## the aqueous oxidation of the Si-B bond of SiH2(OH)-BH3⁻ (a cluster model of boron-doped silicon) by H2O2, 3 further explicit waters, etchant at 1 mol/L, one-step oxidation
ωB97M-V/SMD//B3LYP-D4 results
remark: this method missed its lab check; B3LYP-D4 and ωB97M-V disagree, so the saddle may be misplaced; probably too high, as this functional overestimates saddles with a long O-O bond
ΔG‡ at 25 °C (maximum rise in G from the reactants or any prior minimum): 143.8 kJ/mol
lg(k/s⁻¹) per bond from Eyring theory at 25 °C and c(etchant) = 1 mol/L: -12.4
log_10 of the per-bond second-order Eyring rate constant (M⁻¹ s⁻¹) at 25 °C in the dilute limit: -12.4